Task: estimate the GGA-PBEsol result for AlGa₃P₂Sb₂ in R3m (uniaxial [112̄0] strain of +2.4%).
Answer: strain energy per atom 3.594 meV/atom and uniaxial stress (tension positive) 2.021 GPa

Task: estimate the r²SCAN result for ScZnAlO4 in R3m (-3.6% uniaxial strain along [0001]).
Answer: strain energy per atom 10.43 meV/atom and uniaxial stress (tension positive) -8.356 GPa

Q: What does PET-OMat-S (machine-learned potential) give for Mo2GaC MAX phase in P63/mmc (-1% uniaxial strain along [1-100])?
A: The strain energy per atom is 0.886 meV/atom and the uniaxial stress (tension positive) is -2.097 GPa.

Q: What does GGA-PBEsol give for InN₂Sc in C2/m (uniaxial [001] strain of +2.4%)?
A: The strain energy per atom is 5.384 meV/atom and the uniaxial stress (tension positive) is 6.131 GPa.

Task: estimate the r²SCAN+D3(BJ) result for Br₂HY in P6₃/mmc (+2.4% equibiaxial strain in (0001), other strain components zero).
Answer: strain energy per atom 9.482 meV/atom and mean in-plane normal stress in the tension-positive convention 2.711 GPa

Task: estimate the GGA-PBEsol result for MgZnTe2 in Pmc21 (+2.4% biaxial strain in the (100) plane, other dimensions held).
Answer: strain energy per atom 10.39 meV/atom and mean in-plane normal stress in the tension-positive convention 2.158 GPa

Q: What does r²SCAN give for Cs₂I₄Se in I4/mmm (+3% equibiaxial strain in (001), other strain components zero)?
A: The strain energy per atom is 4.416 meV/atom and the mean in-plane normal stress in the tension-positive convention is 0.403 GPa.

Task: estimate the r²SCAN result for Ge₃Si in P4̄m2 (+3% [001] uniaxial strain, lateral dimensions fixed).
Answer: strain energy per atom 8.232 meV/atom and uniaxial stress (tension positive) 4.093 GPa

Task: estimate the MACE-MPA-0 (machine-learned potential) result for Al₂GaN₃ in Immm (under biaxial strain of +0.75% in the (010) plane).
Answer: strain energy per atom 0.993 meV/atom and mean in-plane normal stress in the tension-positive convention 2.354 GPa

Q: What does Tersoff (force field) give for GeSi in P6̄m2 (under biaxial strain of +0.5% in the (0001) plane)?
A: The strain energy per atom is 0.661 meV/atom and the mean in-plane normal stress in the tension-positive convention is 0.989 GPa.

Q: What does SevenNet-0 (machine-learned potential) give for Sc₂Se₃ in Pnma (under biaxial strain of +4.5% in the (001) plane)?
A: The strain energy per atom is 19.99 meV/atom and the mean in-plane normal stress in the tension-positive convention is 3.107 GPa.

Task: estimate the MS-PBEl result for AlAsO₄ in I4̄ (under biaxial strain of +3% in the (001) plane).
Answer: strain energy per atom 2.808 meV/atom and mean in-plane normal stress in the tension-positive convention 1.095 GPa

Task: estimate the CHGNet 0.3.0 (machine-learned potential) result for Pb₂SeTe in R3̄m (under biaxial strain of +1.5% in the (0001) plane).
Answer: strain energy per atom 0.793 meV/atom and mean in-plane normal stress in the tension-positive convention 0.260 GPa

Q: What does PET-OMAD-S (machine-learned potential) give for Rb4HCl2Br in P2/m (+1% uniaxial strain along [100], other dimensions held)?
A: The strain energy per atom is 0.244 meV/atom and the uniaxial stress (tension positive) is 0.224 GPa.

Task: estimate the PBEsol+D3 result for InN (uniaxial [11̄00] strain of -1.5%).
Answer: strain energy per atom 1.345 meV/atom and uniaxial stress (tension positive) -1.866 GPa

Q: What does DFT-LDA give for Cd₂MgS₂Se in I4̄m2 (under biaxial strain of +2.4% in the (001) plane)?
A: The strain energy per atom is 3.797 meV/atom and the mean in-plane normal stress in the tension-positive convention is 1.035 GPa.

Q: What does rVV10 give for BiS₄Sb₃Te₂ in Cm (uniaxial [010] strain of +1%)?
A: The strain energy per atom is 0.572 meV/atom and the uniaxial stress (tension positive) is 0.636 GPa.

Q: What does PET-MAD-S 1.6 (machine-learned potential) give for C₃Lu₂N₆ in R32 (+2.25% equibiaxial strain in (101̄0), other strain components zero)?
A: The strain energy per atom is 11.90 meV/atom and the mean in-plane normal stress in the tension-positive convention is 5.297 GPa.

Task: estimate the DFT-LDA result for Al₃InP₂Sb₂ in Cm (under biaxial strain of +1% in the (001) plane).
Answer: strain energy per atom 1.719 meV/atom and mean in-plane normal stress in the tension-positive convention 1.101 GPa

Q: What does r²SCAN+SOC give for CsRbTeF6 in P3 (-1% biaxial strain in the (0001) plane)?
A: The strain energy per atom is 0.499 meV/atom and the mean in-plane normal stress in the tension-positive convention is -0.428 GPa.

Task: estimate the GGA-PBEsol result for AlN₂Y in P3m1 (uniaxial [11̄00] strain of -3%).
Answer: strain energy per atom 5.367 meV/atom and uniaxial stress (tension positive) -3.948 GPa

Task: estimate the r²SCAN result for RbS₂Y in P6₃/mmc (+2.25% equibiaxial strain in (101̄0), other strain components zero).
Answer: strain energy per atom 8.970 meV/atom and mean in-plane normal stress in the tension-positive convention 2.215 GPa

Q: What does optB88-vdW give for AlN₂Sc in R3̄m (uniaxial [112̄0] strain of -1.6%)?
A: The strain energy per atom is 3.293 meV/atom and the uniaxial stress (tension positive) is -6.549 GPa.

Task: estimate the PET-MAD-S 1.6 (machine-learned potential) result for Cd₂Mg₂STe₃ in Cm (under biaxial strain of -3.6% in the (001) plane).
Answer: strain energy per atom 13.84 meV/atom and mean in-plane normal stress in the tension-positive convention -1.987 GPa